Computed values

Compound; Space group; Case; Theory; Remark; Maximum site-projected spin moment [Bohr magnetons]; expt.
MnVAs2Br2; Pm; -; DFT (LDA); -; 2.653; -
TiF₂; #225; -; DFT (r2SCAN); -; 1.720; -
Ni₃Ta₂O₈; #2; -; DFT (r2SCAN); -; 1.690; -
GdFe₄Si₂; #136; -; PBE+U; -; 6.980; -
MnC₂O₆; #14; spins alternating (001) planes; revTPSS; -; 2.849; -
V₃Sb₂O₈; #14; -; DFT (r2SCAN); -; 2.440; -
EuNi₅As₃; #63; -; PBE+U; -; 6.710; -
LiCr2O4; Fd-3m; on the lattice of LiMo2O4; DFT (LDA); -; 2.373; -
Ba3IrMn2O9; R3m; -; rSCAN; -; 2.726; -
FeCl2; C2/m; -; PBE+D2; not the ground state; 3.433; FeCl2 (hexagonal, R-3m): ordered moment = 4.4 μB (for Fe, neutron diffraction)
ZrMn₉In₂; #127; -; DFT (PBE); -; 2.200; -
FeNiP₂S₆; #5; -; rev-vdW-DF2; -; 3.089; -
Cr₂TeO₆; #136; -; DFT (PBE); not the ground state; 2.739; ordered moment = 2.45 μB (for Cr, 4.2 K)
Cu2CdSnO4; P-3m1; -; HSEsol; -; 0.204; -
Rb2MgFeF6; R-3m; -; DFT (r2SCAN); -; 3.690; -
Li6MnB4O10; P-1; -; DFT (r2SCAN); -; 4.560; -